{"formula": "GaBr3 on hydroxylated α-Al2O3(0001) with 15.3 bridging OH per nm²", "case": "molecular adsorbate, areal density 0.73 nm⁻²", "xc": "RPBE-D3//r²SCAN+rVV10", "remark": "not checked against measurements; counts from the monomer, though the vapour can be largely dimers", "binding energy to the surface (negative if bound) [eV]": -1.79}
{"formula": "HfSiO4", "sg": "I41/amd", "case": "vacancy of Hf, charge +2, spin 1, about C2 symmetry, nucleus: Hf with 8 O at 2.11 to 2.29 Å, 4.23 Å from the atom with the most spin, mean of 2 alike", "xc": "r²SCAN on HSE06 geometries", "remark": "the state is in doubt; the isotropic part lacks core polarization", "isotropic hyperfine coupling constant of ¹⁷⁷Hf [MHz]": -0.67, "¹⁷⁷Hf anisotropic hyperfine parameter b (A∥ = a + 2b) [MHz]": 0.07}
{"formula": "Si(001)-(2×1):H with one Ga atom at the nearest non-bonded equivalent top-layer site to the reaction site", "case": "reaction H* + H* → H2(g) (recombinative desorption) at the two atoms of one dimer (Si-H and Si-H), Ga without H, 2.36 nm² supercell", "xc": "transition-state theory on rev-vdW-DF2//r²SCAN+rVV10", "remark": "r2SCAN+rVV10 missed its lab check on barriers", "decadic logarithm of the kinetic constant for passing over the barrier, k in s⁻¹, at 400 °C": -4.8, "decadic logarithm of the kinetic constant for passing over the barrier, k in s⁻¹, at 600 °C": -0.6, "decadic logarithm of the kinetic constant for passing over the barrier, k in s⁻¹, at 800 °C": 2.0, "decadic logarithm of the kinetic constant for passing over the barrier, k in s⁻¹, at 1000 °C": 3.8}
{"formula": "gaseous SiH(OEt)⁺", "case": "doublet, cation of: ethoxohydridosilicon", "xc": "ωB97X-D3(BJ)", "ZPVE [eV]": 2.124}
{"formula": "diamond cubic Si", "sg": "Fd-3m, #227", "case": "N_Si–Sb_Si, charge 0, atom: N with 3 Si at 1.83 to 1.84 Å, part of the defect", "xc": "HSE06 ΔSCF on r²SCAN geometries", "remark": "such values missed their lab check; one k-point can split like atoms by about 0.3 eV", "N 1s core-level binding energy shift relative to substitutional N on the Si site in charge state -1 [eV]": 0.36}
{"formula": "second transition state in the aqueous oxidation of the Si-H bond of SiF3-H by peracetic acid", "case": "3 further explicit waters, etchant at 1 mol/L, multistep oxidation; at this point: H-O forms, Si-H breaks, O-O breaks and H transfer", "xc": "B3LYP-D4/C-PCM", "d(Si–H) for the bond to the leaving group [Å]": 1.574, "imaginary frequency magnitude [cm⁻¹]": 621}
{"formula": "a-Si2N2O (NH2: 1.7 nm⁻², OH: 3.4 nm⁻², NH: 3.4 nm⁻²)", "case": "reaction O-H* + Ge2H6 → O-GeH2(GeH3)* + H2, 1.18 nm² surface unit cell, gas-phase pressure of 10 Pa", "xc": "transition-state theory on ωB97M-V//r²SCAN+rVV10", "remark": "r2SCAN+rVV10 missed its lab check on sticking probabilities; its edge-sharing tetrahedra may be unusually reactive; one patch of a glass that a learned potential made; the slab has a lower form; with estimated vibrations", "kB T² d ln k/dT for the reaction from the adsorbed state at 250 °C [eV]": 1.84, "log10 of the forward rate constant from the adsorbed state (s⁻¹) at 250 °C": -6.6, "log10 of the backward rate constant (s⁻¹) at 250 °C": -3.3, "log10 γ (γ = reaction probability per collision) at 250 °C": -18.2}
{"formula": "gaseous TaF4(NCO)", "case": "name: tetrafluoro(isocyanato)tantalum", "xc": "ωB97M-V//ωB97X-D3(BJ)", "remark": "not checked against measurements", "vertical ionisation energy (VIE) [eV]": 12.25, "ionization energy (adiabatic) [eV]": 10.87, "electron affinity (vertical) [eV]": 0.96, "EA_adiab [eV]": 1.49, "anion VDE [eV]": 2.73}
{"formula": "regular O atom near the interface of HfO2/SiO2 on Si(001)", "case": "1.3 Å into the amorphous SiO2 from interface 4, the lower (001) face of Si against SiO2, total charge +1, reaction: H in a bond of the channel → H on the interface's O", "xc": "HISS + transition-state theory with a kT/h prefactor", "remark": "one path at one site in one model; not checked against measurements", "log10 of the forward rate constant (s⁻¹) from the ZPE-corrected barrier at 125 °C": -13.9, "log10 of the forward rate constant (s⁻¹) from the ZPE-corrected barrier at 400 °C": -2.7, "log10 of the ZPE-corrected reverse rate constant in s⁻¹ at 125 °C": -8.7, "log10 of the ZPE-corrected reverse rate constant in s⁻¹ at 400 °C": 0.4}
{"formula": "S substituting for Si at the tetragonal MoSi2(110)/Ti-terminated TiN(111) coincidence interface", "case": "areal solute density 1/0.71 nm⁻², commensurate 4:9 surface cells, θ = 0.1°, ε(TiN) = 0.9%, 0.6%", "xc": "r²SCAN", "remark": "this method missed its lab check; an idealized interface, with no sites tried inside the TiN; the conductor would break within itself first", "free-surface minus interface segregation energy per solute atom (Rice-Wang, negative = embrittling), with the solute on the TiN fracture surface [eV]": -3.00, "change in Griffith work of interfacial separation due to the solute, per unit area, solute on the TiN free surface after cleavage [J m⁻²]": -0.68}
{"formula": "process e⁻ + AlCl(NH2) → AlCl⁻ + NH2 (DEA, gas phase)", "xc": "PBE0-D3(BJ)//ωB97X-D3(BJ)", "remark": "not checked against measurements", "thermochemical threshold at 0 K [eV]": 2.25}
{"formula": "anatase TiO2 with 1 Sr for Ti and 2 F for O in 8 formula units", "case": "lowest arrangement found, stress-free, space group P-42m", "xc": "r²SCAN+rVV10", "remark": "not checked against measurements", "Sr effective coordination number": 6, "greatest distance of any Sr atom from its ideal site [Å]": 0.00, "greatest distance of any O atom from its ideal site [Å]": 0.67, "greatest distance of any F atom from its ideal site [Å]": 0.88}
{"formula": "bare Mo(110) surface", "case": "Cl atom (bonded to Hf, and to 2 Mo of the surface) of intact adsorbed HfCl4, 0.89 nm⁻² coverage", "xc": "r²SCAN ΔSCF on r²SCAN+rVV10 geometries", "remark": "not checked against measurements", "Cl 2p3/2 CLS vs. Hf-bonded Cl in gas-phase HfCl4 (WF of the adsorbate-free surface added) [eV]": -1.94, "Cl 2p3/2 XPS shift due to initial-state effects, relative to Hf-bound Cl in HfCl4 vapor, after adding the work function of the surface without adsorbate [eV]": 0.93, "final-state contribution to the Cl 2p3/2 core-level shift relative to Cl bonded to Hf in gas-phase HfCl4, with the work function of the adsorbate-free surface added [eV]": -2.87}
{"formula": "hydroxylated wurtzite ZnO(0001), OH_br density = 5.6 nm⁻² (br = bridging)", "case": "reaction O-H* + GaMe3 → O-GaMe2* + CH4 (first ligand exchange), 1.08 nm² slab cell", "xc": "transition-state theory on HSE06-D3(BJ)//r²SCAN+rVV10", "remark": "r2SCAN+rVV10 missed its lab check on barriers; a more strongly bound state lies off this path; the polar slab has an unscreened field", "log10[k(100 °C)/s⁻¹], starting from the adsorbed state": -3.2, "log10[k(200 °C)/s⁻¹], starting from the adsorbed state": 0.2, "log10[k(300 °C)/s⁻¹], starting from the adsorbed state": 2.3, "log10[k(400 °C)/s⁻¹], starting from the adsorbed state": 3.8}
{"formula": "the reaction Mo(NH3)Br2* → Mo(HBr)(NH2)Br* on Mo/N-terminated β-Mo2N(001)", "xc": "optB88-vdW//rev-vdW-DF2", "remark": "this method puts whole depositions too far uphill", "reaction energy for separately adsorbed reactants and products [eV]": 1.40}
{"formula": "gas-phase reaction In(OiPr) → InH + Me2CO", "xc": "transition-state theory on ωB97M-V", "remark": "not checked against measurements; the saddle lies below the separated products", "log10 k∞ (s⁻¹) at 200 °C": -0.6, "log10 k∞ (s⁻¹) at 300 °C": 1.8, "log10 k∞ (s⁻¹) at 400 °C": 3.5}